{"compound": "SiMe2(NMe2)2 adsorbed on bare AlN(10-10)", "system": "coverage 1.08 per nm², intact", "method": "r²SCAN+rVV10", "remark": "at best metastable, as a reacted form is lower in r2SCAN+rVV10", "net atoms-in-molecules (Bader) charge on the adsorbate [e]": -0.13, "VL shift upon adsorption [eV]": -1.92}
{"compound": "BCl adsorbed on the Mo(110) surface", "method": "rev-vdW-DF2", "net QTAIM charge on the adsorbate [e]": -0.61, "work-function difference between the surface with and without the adsorbate, one adsorbate per 1.12 nm² [eV]": 0.26, "highest adsorbate normal-mode frequency (harmonic approximation) [cm⁻¹]": 821}